According to r2SCAN+rVV10, an I atom (bonded to 2 Ni of the surface) of reacted HfI4 (split into HfI2 (on Ni and Si), I (on Ni) and I (on Si)) on clean NiSi(010) surface (indexed in Pnma with b as the shortest axis) (0.89 nm⁻² coverage) (remark: the thin slab distorts; the surface is metastable, as it has a lower form; other products may be lower) has a shortest I–Ni_surf bond distance of 2.58 angstrom, a max. I-Ni bond length (adsorbate-substrate) of 2.64 angstrom and a z coordinate relative to the highest non-hydrogen atom of the slab without adsorbate of 2.3 angstrom.